Simulation summary

Compound	Space group	Method	Density of states within about 0.2 eV of the Fermi energy [states/eV per atom]	Direction-averaged Drude plasma frequency [eV]	Unscreened plasma energy in the basal plane [eV]	Drude ħω_p (c-axis component) [eV]	ρ0λ averaged over transport directions [10⁻¹⁶ Ω m²]	ρλ perpendicular to the c-axis [10⁻¹⁶ Ω m²]
Al3Ni2Pd	P4/mmm	r2SCAN	0.374	6.992	7.213	6.528	8.295	7.666